Simulation summary

rev-vdW-DF2 predicts that Sc2Ge2Te5 (P-3m1, #164) (remark: doubtful) has a hole mass (harmonic mean over directions) of 0.641 m_e.

PBEsol gives ordered SrHf0.5Ti0.5O3 (Amm2, #38) (ε_[010] = -1.5%, uniaxial) (remark: doubtful) a hole mass (harmonic mean over directions) of 1.465 m_e.